Computed values

formula  space group  theory  second-order elastic constant C44 [GPa]  isotropic Poisson ratio (VRH)  longitudinal wave speed cL in a polycrystal [km s⁻¹]  S-wave velocity of the polycrystalline material [km s⁻¹]  θD from elastic constants [K]
C2 Mo3 N4 Zr3  P3̄m1  PET-MAD-S 1.6 (machine-learned potential)  127.7  0.282  7.481  4.125  603.0